Simulation summary

Q: What does DD-PBE0 on HSE06 geometries give for the complex formed by a beryllium dopant on a gallium site and a phosphorus dopant on a nitrogen site in wurtzite gallium(III) nitride (charge 0, spin 1/2, about Cs symmetry, nucleus: Be with 3 N at 1.73 to 1.74 Å and 1 P at 2.25 Å, part of the defect, 2.25 Å from the atom with the most spin)?
A: The isotropic ⁹Be hyperfine coupling a is 3.55 MHz, the axial ⁹Be hyperfine coupling b (A∥ = a + 2b) is -1.44 MHz, the quadrupole coupling eQVzz/h of ⁹Be is 1.53 MHz and the net spin on the atom (in its Voronoi cell) is 0.065 electrons.

Task: estimate the DFT-HSE06 result for the complex formed by a beryllium dopant on a boron site and the nitrogen vacancy in zinc blende boron nitride (charge -1, spin 1/2, about Cs symmetry, nucleus: Be with 3 N at 1.67 to 1.70 Å, part of the defect, 2.48 Å from the atom with the most spin).
Answer: isotropic ⁹Be hyperfine coupling a 3.46 MHz, axial ⁹Be hyperfine coupling b (A∥ = a + 2b) -0.98 MHz, quadrupole coupling eQVzz/h of ⁹Be 0.78 MHz, field-gradient asymmetry η 0.01, net spin on the atom (in its Voronoi cell) 0.035 electrons and net s spin on the atom (in its PAW sphere) -0.003 electrons